Task: estimate the r2SCAN result for zinc substituting for arsenic in LaPtAs (space group #194) (substituted fraction x = 1/12).
Answer: density of electronic states g(E) within roughly 0.4 eV on either side of the Fermi level 0.310 states/eV per atom

Q: What does r2SCAN give for Ti4O (space group #47)?
A: The density of electronic states g(E) within roughly 0.4 eV on either side of the Fermi level is 0.653 states/eV per atom.

Task: estimate the r2SCAN result for a neutral tellurium antisite on the indium site in Ni2InTe (space group #57) (32-atom supercell).
Answer: density of electronic states g(E) within roughly 0.4 eV on either side of the Fermi level 0.538 states/eV per atom

Q: What does HSE06 give for molybdenum substituting for niobium in NbS (space group #156) (substituted fraction x = 1/18)?
A: The density of electronic states g(E) within roughly 0.4 eV on either side of the Fermi level is 0.482 states/eV per atom.

Task: estimate the HSE06 result for CaV2B6 (space group #71).
Answer: density of electronic states g(E) within roughly 0.4 eV on either side of the Fermi level 0.239 states/eV per atom

Task: estimate the PBEsol result for lanthanum substituting for hafnium in Hf2Cr3Si (space group #194) (substituted fraction x = 1/12).
Answer: density of electronic states g(E) within roughly 0.4 eV on either side of the Fermi level 0.881 states/eV per atom

Task: estimate the PBEsol result for a neutral C interstitial in Hf2Pd3Ag (space group P4mm) (24-atom cell).
Answer: density of electronic states g(E) within roughly 0.4 eV on either side of the Fermi level 0.342 states/eV per atom

Task: estimate the PBEsol result for fluorine substituting for oxygen in rutile VO2 (space group #136) (substituted fraction x = 1/16).
Answer: density of electronic states g(E) within roughly 0.4 eV on either side of the Fermi level 0.505 states/eV per atom, spin polarisation in the vicinity of the Fermi level 69.90 %, net magnetic moment of the simulation cell (spin only) 8.934 μB and maximum spin magnetic moment on a single atom 1.009 μB

Task: estimate the r2SCAN+SOC result for a neutral native nitrogen interstitial in CaHf3N4 (space group #194) (48-atom supercell).
Answer: density of electronic states g(E) within roughly 0.4 eV on either side of the Fermi level 0.206 states/eV per atom

Q: What does PBEsol give for SrRh3Zn2 (space group P6/mmm)?
A: The density of electronic states g(E) within roughly 0.4 eV on either side of the Fermi level is 1.048 states/eV per atom, the shear modulus (VRH average) is 54.98 GPa, the Hill-averaged Young's modulus is 144.8 GPa, the second-order elastic constant C11 is 186.7 GPa, the second-order elastic constant C12 is 99.12 GPa and the second-order elastic constant C13 is 93.85 GPa.

Task: estimate the mBEEF result for the neutral indium vacancy (site 3 of 4) in Mg2In9Ga (space group #123) (24-atom supercell).
Answer: density of electronic states g(E) within roughly 0.4 eV on either side of the Fermi level 0.414 states/eV per atom

Task: estimate the PBEsol result for Cu substituting for Ni in IrRhNi2Al4 (space group P4/mmm) (1 in 8).
Answer: density of electronic states g(E) within roughly 0.4 eV on either side of the Fermi level 0.386 states/eV per atom

Q: What does MS-B86bl give for RhSn (space group P-3m1)?
A: The density of electronic states g(E) within roughly 0.4 eV on either side of the Fermi level is 0.414 states/eV per atom.

Q: What does r2SCAN+SOC give for zinc substituting for gallium in MgLa2Ga2 (space group #127) (substituted fraction x = 1/12)?
A: The density of electronic states g(E) within roughly 0.4 eV on either side of the Fermi level is 1.004 states/eV per atom.

Q: What does BEEF-vdW give for CuGa2Te4 (space group #111)?
A: The density of electronic states g(E) within roughly 0.4 eV on either side of the Fermi level is 0.444 states/eV per atom.

Q: What does r2SCAN give for Sr2IrPt3Ga4 (space group #21)?
A: The density of electronic states g(E) within roughly 0.4 eV on either side of the Fermi level is 0.396 states/eV per atom.

Task: estimate the PBEsol result for the neutral tin vacancy in HfNi6Sn (space group #123) (32-atom supercell).
Answer: density of electronic states g(E) within roughly 0.4 eV on either side of the Fermi level 0.948 states/eV per atom

Q: What does r2SCAN give for the neutral indium vacancy in Ta4InC2As (space group #187) (32-atom supercell)?
A: The density of electronic states g(E) within roughly 0.4 eV on either side of the Fermi level is 0.352 states/eV per atom.

Q: What does rVV10 give for Nb2TeSeS2 (space group #6)?
A: The density of electronic states g(E) within roughly 0.4 eV on either side of the Fermi level is 0.755 states/eV per atom and the ΔE_mix vs. R3m NbSeS and R3m NbTeS is -7.619 meV/atom.

Task: estimate the PBEsol result for the neutral antimony vacancy (site 1 of 2) in Sr8Sb5S (space group #82) (28-atom supercell) (remark: doubtful: the average over energy may be far from the value at the Fermi level itself, and can even change the other way).
Answer: density of electronic states g(E) within roughly 0.4 eV on either side of the Fermi level 0.107 states/eV per atom

Q: What does PBEsol give for TiMoN2 (space group #164)?
A: The density of electronic states g(E) within roughly 0.4 eV on either side of the Fermi level is 0.368 states/eV per atom.

Task: estimate the PBEsol result for Y12In3Al (space group P4/mmm).
Answer: density of electronic states g(E) within roughly 0.4 eV on either side of the Fermi level 1.151 states/eV per atom

Q: What does PBEsol give for ruthenium substituting for rhodium in Sr5RhAg2 (space group #2) (substituted fraction x = 1/4)?
A: The density of electronic states g(E) within roughly 0.4 eV on either side of the Fermi level is 0.646 states/eV per atom.

Q: What does HSE06 give for lutetium substituting for lanthanum (next to 3 As, 2 Bi and 1 Te) in La6BiAs3Te2 (space group #2) (substituted fraction x = 1/18)?
A: The density of electronic states g(E) within roughly 0.4 eV on either side of the Fermi level is 0.310 states/eV per atom.

Task: estimate the r2SCAN result for copper substituting for cobalt (site 4 of 5) in Co5Pd2Ni (space group #160) (doped with 5% copper).
Answer: density of electronic states g(E) within roughly 0.4 eV on either side of the Fermi level 0.955 states/eV per atom, spin polarisation in the vicinity of the Fermi level -69.45 %, net magnetic moment of the simulation cell (spin only) 40.15 μB and maximum spin magnetic moment on a single atom 2.010 μB

Task: estimate the r2SCAN-L result for LaPt4Ni (space group #162).
Answer: density of electronic states g(E) within roughly 0.4 eV on either side of the Fermi level 0.748 states/eV per atom

Task: estimate the HSE06 result for Mg4La3Sc (space group #123).
Answer: density of electronic states g(E) within roughly 0.4 eV on either side of the Fermi level 0.832 states/eV per atom

Task: estimate the r2SCAN result for oxygen substituting for fluorine in perovskite KFeF3 (doped with 4.17% oxygen).
Answer: density of electronic states g(E) within roughly 0.4 eV on either side of the Fermi level 0.236 states/eV per atom, spin polarisation in the vicinity of the Fermi level -100 %, net magnetic moment of the simulation cell (spin only) 33 μB and maximum spin magnetic moment on a single atom 3.680 μB

Q: What does r2SCAN+SOC give for BaSn2Ge (space group I-42m)?
A: The density of electronic states g(E) within roughly 0.4 eV on either side of the Fermi level is 0.446 states/eV per atom.

Task: estimate the r2SCAN result for tungsten substituting for calcium in Sr3CaZn4 (space group #123) (substituted fraction x = 1/4).
Answer: density of electronic states g(E) within roughly 0.4 eV on either side of the Fermi level 0.678 states/eV per atom

Q: What does r2SCAN give for aluminum substituting for nickel in WCoNi2 (space group #139) (substituted fraction x = 1/18)?
A: The density of electronic states g(E) within roughly 0.4 eV on either side of the Fermi level is 0.738 states/eV per atom.

Q: What does HSEsol give for iron substituting for aluminum in Cu2Sb-type MnAlGe (space group #129) (substituted fraction x = 1/8)?
A: The density of electronic states g(E) within roughly 0.4 eV on either side of the Fermi level is 0.327 states/eV per atom, the spin polarisation in the vicinity of the Fermi level is -30.77 %, the net magnetic moment of the simulation cell (spin only) is 29.07 μB and the maximum spin magnetic moment on a single atom is 3.521 μB.